the gas-phase dissociative ionization e⁻ + MgCp(CF3) → MgCp⁺ + CF3 + 2 e⁻; PBE0-D3(BJ)//ωB97X-D3(BJ) (remark: not checked against measurements); thermochemical reaction threshold ΔE(0 K): 9.37 eV
α-Al2O3 in R-3c, C on O's site next to interstitial Cu, charge +1, spin 1, about C1 symmetry, nucleus: Al with 5 O at 1.83 to 2.03 Å and 1 C at 2.11 Å, 2.11 Å from the atom with the most spin; r²SCAN on HSE06 geometries (remark: the isotropic part lacks core polarization); isotropic hyperfine parameter a for ²⁷Al: 41.3 MHz; ²⁷Al dipolar hyperfine coupling b (A∥ = a_iso + 2b): 5.41 MHz
the reaction HCOOH* → HCO* + OH* on Rh(111) precovered with 1.9 acac per nm², 1.57 nm² cell, acac: acetylacetonate; rev-vdW-DF2; C-O bond length in the transition state (breaking bond): 1.96 Å; ν‡ (magnitude of the imaginary frequency, fixed slab): 282 cm^-1; net charge on the adsorbate at the saddle point (Bader partitioning): -0.55 e; ZPVE correction to the forward barrier height: -0.06 eV
first transition state (TS1) for OH⁻ attack on SiH2(GeH3)-GeH3 (a cluster representing SiGe) leading to Si–Ge bond rupture in water, no further explicit waters, etchant at 1 mol/L, associative path; at this point: Si-O forms; B3LYP-D4/C-PCM; internuclear distance of the scissile Si–Ge bond to the leaving group: 2.380 Å; absolute value of the imaginary frequency: 84 cm^-1; Si···O distance for the bond being formed: 2.865 Å; angle of the bond being formed to the leaving-group bond: 75 deg